Calculated properties

formula & symmetry & case & theory & remark & result \\
\hline
VWMoRu (110) surface & F$\bar{4}$3m & 10.8 Å thick layer & DFT-LDA & - & density of states within about 0.2 eV of the Fermi energy 0.968 states/eV per atom \\
HfRhPtIn & I-4m2 & (100) surface, 4.2 Å film & v2-sregTM & - & density of states within about 0.2 eV of the Fermi energy 0.430 states/eV per atom \\
TaO$_{2}$ (001) surface & P2$_{1}$/c & 7.6 Å thick layer & SG4 & - & density of states within about 0.2 eV of the Fermi energy 0.343 states/eV per atom \\
YB$_{6}$ (110) surface & Pm$\bar{3}$m & 8.6 Å thick layer & r²SCAN+SOC & - & density of states within about 0.2 eV of the Fermi energy 0.267 states/eV per atom \\
Mg$_{2}$Ga$_{2}$Al$_{3}$ (100) surface & C2/m & 4.7 Å thick layer & mBEEF & - & density of states within about 0.2 eV of the Fermi energy 0.390 states/eV per atom \\
Y2Cu2GeSn & P3m1 & (11-20) surface, 8.7 Å film & r²SCAN+SOC & doubtful & density of states within about 0.2 eV of the Fermi energy 0.333 states/eV per atom \\
BaCaZn2Ge2 & P-3m1 & (11-20) surface, 4.3 Å film & r2SCAN meta-GGA & doubtful: the average over energy may be far from the value at the Fermi level itself, and can even change the other way & density of states within about 0.2 eV of the Fermi energy 0.236 states/eV per atom \\
V$_{4}$AuAsN$_{2}$ (11$\bar{2}$0) surface & P$\bar{6}$m2 & 4.5 Å thick layer & HSE06 hybrid DFT & - & density of states within about 0.2 eV of the Fermi energy 0.516 states/eV per atom \\
SrYGa$_{4}$ & I$\bar{4}$m2 & - & GGA-PBEsol & - & density of states within about 0.2 eV of the Fermi energy 0.592 states/eV per atom; G$_{VRH}$ 39.83 GPa; Hill-averaged Young's modulus 99.10 GPa; c$_{11}$ 94.52 GPa; c$_{12}$ 54.81 GPa; c$_{13}$ 34.15 GPa \\
Hf2Ge & I4/mcm & (101) surface, 10.2 Å film & r2SCAN meta-GGA & - & density of states within about 0.2 eV of the Fermi energy 0.560 states/eV per atom \\
Sc$_{3}$Te$_{2}$S$_{2}$ (010) surface & C2/m & 9.4 Å thick layer & GGA-PBEsol & - & density of states within about 0.2 eV of the Fermi energy 0.392 states/eV per atom \\
HfTaAu (100) surface & P4/nmm & 10.3 Å thick layer & mBEEF & - & density of states within about 0.2 eV of the Fermi energy 0.833 states/eV per atom \\
Zr$_{2}$MnCu (110) surface & P4/mmm & 9.0 Å thick layer & GGA-PBEsol & - & density of states within about 0.2 eV of the Fermi energy 1.083 states/eV per atom \\
V7Ge & I4/mmm & (100) surface, 10.5 Å film & vdW-DF2 & - & density of states within about 0.2 eV of the Fermi energy 1.385 states/eV per atom \\
AuCu3Al2 & I41/amd & (001) surface, 11.5 Å film & HSE06 hybrid DFT & doubtful & density of states within about 0.2 eV of the Fermi energy 0.316 states/eV per atom \\
NbW$_{2}$Mo$_{3}$ & Cmmm & - & vdW-DF2 & - & density of states within about 0.2 eV of the Fermi energy 0.509 states/eV per atom \\
La$_{4}$SbSe$_{2}$S (110) surface & Imma & 12.2 Å thick layer & HISS & - & density of states within about 0.2 eV of the Fermi energy 0.423 states/eV per atom \\
AuAg$_{4}$ (110) surface & I4/mmm & 8.1 Å thick layer & DFT-LDA & doubtful & density of states within about 0.2 eV of the Fermi energy 0.294 states/eV per atom \\
FePt$_{4}$ & I4/m & - & GGA-PBEsol & - & density of states within about 0.2 eV of the Fermi energy 1.297 states/eV per atom; degree of spin polarisation around E$_{F}$ -12.66 %; G$_{VRH}$ 86.07 GPa; Hill-averaged Young's modulus 232.5 GPa; c$_{11}$ 359.4 GPa; c$_{12}$ 197.1 GPa \\
FeCoNi3 & Cmcm & (001) surface, 13.9 Å film & GGA-PBEsol & - & density of states within about 0.2 eV of the Fermi energy 0.978 states/eV per atom; degree of spin polarisation around E$_{F}$ -64.75 %; maximum atom-resolved spin moment 3.001 Bohr magnetons \\
LaAu$_{2}$ZnGa$_{2}$ (11$\bar{2}$0) surface & P$\bar{3}$m1 & 8.7 Å thick layer & LDA (VWN) & - & density of states within about 0.2 eV of the Fermi energy 0.668 states/eV per atom \\
CaCo4Sn6 & I-42m & (001) surface, 13.9 Å film & GGA-PBEsol & - & density of states within about 0.2 eV of the Fermi energy 0.583 states/eV per atom \\
V$_{2}$S & P4/nmm & two-dimensional structure, 3L & r²SCAN+D3(BJ) & - & density of states within about 0.2 eV of the Fermi energy 0.685 states/eV per atom \\
La$_{2}$Rh$_{2}$Au & Cmmm & - & HISS & - & density of states within about 0.2 eV of the Fermi energy 0.420 states/eV per atom \\
Pd$_{5}$Cu$_{2}$Sb (100) surface & I4/mmm & 8.1 Å thick layer & r²SCAN+SOC & - & density of states within about 0.2 eV of the Fermi energy 0.461 states/eV per atom \\
Mg$_{2}$Zn$_{3}$Al$_{2}$ & - & slab model of the (010) surface, with a thickness of about 10 Å, orientation given in the ordered crystal's own axes & HSE06 hybrid DFT & - & density of states within about 0.2 eV of the Fermi energy 0.366 states/eV per atom \\
V$_{5}$MoFe$_{4}$ (110) surface & P4/mmm & 6.2 Å thick layer & GGA-PBEsol & - & density of states within about 0.2 eV of the Fermi energy 0.982 states/eV per atom; maximum atom-resolved spin moment 0.000 Bohr magnetons \\
ScPdSi (001) surface & Pnma & 7.5 Å thick layer & GGA-PBEsol & - & density of states within about 0.2 eV of the Fermi energy 0.838 states/eV per atom \\
Mg$_{2}$La$_{3}$In$_{4}$ & C2/m & - & DFT-LDA & - & density of states within about 0.2 eV of the Fermi energy 0.627 states/eV per atom \\
LaIr$_{4}$B$_{4}$ (001) surface & P4$_{2}$/n & 5.9 Å thick layer & r²SCAN+SOC & - & density of states within about 0.2 eV of the Fermi energy 0.420 states/eV per atom \\
Pt$_{2}$Pd$_{3}$Cu (110) surface & P4/mmm & 7.8 Å thick layer & HSE06 hybrid DFT & - & density of states within about 0.2 eV of the Fermi energy 0.656 states/eV per atom \\
Ru$_{3}$Rh$_{3}$Co$_{2}$ (11$\bar{2}$0) surface & R$\bar{3}$m & 5.3 Å thick layer & GGA-PBEsol & - & density of states within about 0.2 eV of the Fermi energy 1.555 states/eV per atom; degree of spin polarisation around E$_{F}$ -8.89 %; maximum atom-resolved spin moment 1.765 Bohr magnetons \\